First-principles data

PrSeBr (P21/c) / hybrid DFT (HSE06) (remark: 4f levels left out) / computed band gap E_g 3.0 eV
Hf4N3 (I4/mmm) / anisotropic Eliashberg theory in r²SCAN / anisotropic Eliashberg T_c (r2SCAN) 6.2 K
Ti4SiC2 (Cmcm) / DFT (r2SCAN) / twice the first moment of the Eliashberg function α²F(ω) in r2SCAN 584 meV² / logarithmically averaged phonon energy ħω_log 34.4 meV
Pt3Au (R-3m) / DFT (r2SCAN) / magnetic moment per atom 0.0 Bohr magnetons per atom
YbBr2 (Pnnm) / DFT (r2SCAN) / computed band gap E_g 1.0 eV
Ca5CuSi3 (P63/mcm), (10-11) facet / DFT (r2SCAN) (remark: perhaps lowered by a distortion) / γ_surf 0.5 J/m²
ZrBi (Cmcm), (010) facet / r²SCAN+rVV10 / γ_surf 0.9 J/m²
La7Co2In3 (Cmmm) / r²SCAN+rVV10 / computed band gap E_g 0.0 eV
GaAl2P3 (Cc) / hybrid DFT (HSE06) / maximum directional lattice thermal conductivity κ_lat at T = 300 K (BTE with HSE06 force constants) 42.80 W m⁻¹ K⁻¹
Y2MnFeO6 (P21/c), start: r²SCAN+U / spin-polarised G₀W₀@r²SCAN+U / lowest empty d level relative to the conduction band minimum (G0W0 on top of r²SCAN+U) 0.00 eV
NiTeO4 (P21/c) / Boltzmann equation in the hybrid HSE06 / off-diagonal fraction κ_OD/κ_L at 300 K from phonon Boltzmann transport at the HSE06 level 1.14 % / average phonon linewidth-to-frequency ratio at 300 K from the Boltzmann transport equation with HSE06 0.92 %
Ra3Lu4O9 (R-3) / DFT (r2SCAN) / compression modulus 118 GPa
K3V3O8 (P-3m1) / DFT (r2SCAN) / D_calc 3.27 g/cm^3 / E_compound − E_competing phases -16 meV/atom / cohesive energy per atom 5.35 eV atom⁻¹
zinc-blende InP (F-43m) / DFT (r2SCAN) / electron-phonon coupling strength calculated with r2SCAN at a hole concentration of 0.05 per atom 0.173 / r2SCAN ω_ln for hole doping of 0.05 per atom 15.6 meV / r2SCAN superconducting transition temperature from anisotropic theory with 0.05 holes per atom 0.0 K / superconducting T_c at 0.05 holes/atom (r2SCAN) 0.0 K
Be2Pb2AsP3 (C2) / r²SCAN+rVV10 / atomic volume 21 A^3/atom
AgZnInTe3 (C222) / DFT (r2SCAN) / elastic shear modulus 17 GPa / Young's modulus E 45 GPa